r2SCAN predicts that Zr<sub>2</sub>PdAl<sub>2</sub> (space group P4/mbm) has a DOS near E<sub>F</sub> (about ±0.2 eV) of 0.394 states/eV per atom. r2SCAN predicts that MnRuP<sub>4</sub> (space group P2/m) has a DOS near E<sub>F</sub> (about ±0.2 eV) of 0.269 states/eV per atom, a spin polarisation in the vicinity of the Fermi level of -98.11 % and a maximum local spin moment of 1.220 μB.